DFT results

Calculations on a surface Mo atom (bonded to O and 10 Mo, and to O of the adsorbate; 1.1 Å below the adsorbate-free surface's top heavy atom; one of 2 alike) beside reacted SiMe3(OMe) (split into C3H9Si (on O) and CH3O (on Mo)) on Mo(110), with half a layer of O in threefold hollows (2×1) (coverage 0.89 per nm²) with PBEsol ΔSCF on r2SCAN+rVV10 geometries (remark: its lab check passed, but had no case like this; other products may be lower) yield a binding energy of the Mo 3d5/2 photoemission line (zero at the Fermi level, calibrated using one measured line) of 228.11 eV and a XPS chemical shift of Mo 3d5/2 from the substrate component of 0.21 eV.